Calculated properties

| compound | space group | functional | n(Ta 5d) per atom summed over filled states | Ta 5d-band center vs. EF (occupied states) [eV] | n(Pd 4d) per atom summed over filled states | Pd 4d-band center vs. EF (occupied states) [eV] | n(Au 5d) per atom summed over filled states | Au 5d-band center vs. EF (occupied states) [eV] |
|---|---|---|---|---|---|---|---|---|
| TaPdAu | Imm2, no. 44 | DFT-r2SCAN | 4.0 | -2.83 | 9.2 | -3.64 | 9.5 | -5.60 |